clean Rh(111), reaction Br* + H* → HBr (ligand's removal by adsorbed hydrogen; following HBr → Br* + H*), surface cell area 0.99 nm² by r²SCAN+rVV10 (remark: r2SCAN+rVV10's magnetism here may be an artefact; the saddle covers only part of the step) => transition-state interatomic distance of the H–Br bond made in the reaction 3.97 Å, length of the shortest of 3 scissile H–Rh bonds in the TS geometry 1.84 Å, TS bond length r(H–Rh), longest of 3 bonds broken in the reaction 1.84 Å, length of the shortest of 3 scissile Br–Rh bonds in the TS geometry 2.50 Å, TS bond length r(Br–Rh), longest of 3 bonds broken in the reaction 3.23 Å, lower bound on the imaginary frequency of the transition state 48 cm⁻¹
ruthenium monosilicide [Pm-3m], interstitial F by RPBE + defect scattering theory (remark: not checked against measurements; may not be converged with the cell's size; a host atom left its site as it relaxed) => residual resistivity per atomic percent in the dilute limit 5.85 μΩ cm per at.%
monoclinic (P21/c) HfO2 with Si on 6.25% of the cation sites, clamped to the polar phase's (001) plane at -1% biaxial strain, in its own lowest orientation, one quasi-random Hf30Si2O64 cell by LDA (remark: not checked against measurements; the monoclinic phase is strongly distorted) => total energy relative to the ferroelectric orthorhombic (Pca2_1) film -20.1 meV per formula unit
palladium silicide [P-62m], randomly distributed O interstitials, concentration of 12.2 per 100 host sites by r²SCAN on PBEsol geometries (remark: from only two cells; the lattice partly rebuilt itself on relaxing; a cell changed shape, which a film might not allow) => rough proportion of the projected density of states (PDOS) at the Fermi energy due to silicon 11 %, rough proportion of the projected density of states (PDOS) at the Fermi energy due to palladium 82 %, rough proportion of the projected density of states (PDOS) at the Fermi energy due to oxygen 7 %
skutterudite LaRu<sub>4</sub>P<sub>12</sub>, r²SCAN geometry by LAK + Boltzmann transport with a constant relaxation time (remark: the same calculation in r2SCAN missed its lab check on Hall coefficients for a constant mean free path) => weak-field ordinary Hall coefficient at 295 K 1.59 ×10⁻¹⁰ m³/C
IGZO [P2/m], complex formed by a N-on-O substitution and an In vacancy, Ga and Zn ordered in rows, charge +4, C1 symmetry, local vibrational mode: the 3rd highest of 5, mainly a stretch of O-N by r2SCAN (remark: the structure may be metastable in r2SCAN) => fractional contribution to the kinetic energy of the mode from one oxygen atom located 1.30 Å from the defect nitrogen 0.43, fractional contribution to the kinetic energy of the mode from one oxygen atom located 1.24 Å from the defect nitrogen 0.22, fractional contribution to the kinetic energy of the mode from one oxygen atom located 1.23 Å from the defect nitrogen 0.20, fractional contribution of the defect's nitrogen atom to the kinetic energy of the mode 0.15
YAG (yttrium aluminum garnet) [Ia-3d], Cl-on-O substitution by r2SCAN => net atomic charge of Cl from Bader analysis, defect charge state +1 -0.86 e
Sr2Pd3P3 [Immm], r2SCAN structure, axes a < b < c by r²SCAN+SOC + Boltzmann transport with a constant mean free path (remark: not checked against measurements) => orbital MR (B ⊥ I, Bλ = 100 T nm, three-axis average) 4.1 %, orbital MR (B ⊥ I, Bλ = 1000 T nm, three-axis average) 100 %, longitudinal orbital MR (three-axis average, field × mean free path = 100 T nm) 1.5 %, longitudinal orbital MR (three-axis average, field × mean free path = 1000 T nm) 32 %
V_O in a-In-Ga-Zn-O (In:Ga:Zn = 10:1:1), Δμ = 0 relative to ½O<sub>2</sub>, E<sub>F</sub> = CBM, sample 4 with 177 atoms by HSE06 (remark: a learned potential made the glass; not checked against measurements; a lower path may be missing) => E<sub>f</sub> + E<sub>m</sub> (lowest formation energy, long-range migration barrier), q = +2 2.29 eV
the aqueous cleavage of the Si-N bond of Si(NHSiH3)2F-NHSiH3 (a cluster model of silicon nitride) by HF, 3 further explicit waters, etchant at 1 mol/L, associative path by LC-ωPBE-D3(BJ)/SMD//B3LYP-D4 (remark: this method missed its lab check; the change with temperature is unreliable; ωB97M-V's Si-N barriers are far below those from measured etch rates) => base-10 logarithm of the per-bond Eyring rate in s⁻¹ at 80 °C and an etchant concentration of 1 mol L⁻¹ 3.6
C substitutional at the O site of freestanding single-layer BiOCl by HSE06 (remark: such sites, shapes and spins missed their lab check) => net magnetic moment from spin at q = -2 0.0 μ_B, d<sub>NN</sub>(C–Bi), q = -2 2.21 Å, Bader charge of the C atom in charge state -2 -1.43 e
the gas-phase reaction GeMe2(NMe2)2 → GeMe(NMe2)2 + Me by CCSD(T)//PBE0-D3(BJ) => bond strength as the dissociation enthalpy at T = 298 K 327.2 kJ/mol